Ni$_7$Zn$_3$ (C2/m, no. 12), (010) surface plane, 5.4 Å slab; HISS (remark: doubtful: it includes the strain energy of another functional's geometry); specific surface energy 1.0 J/m²
ordered In$_{0.6}$Al$_{0.4}$Sb (R3m, no. 160); TPSS (remark: doubtful: it includes the strain energy of another functional's geometry); formation enthalpy -0.1 eV per atom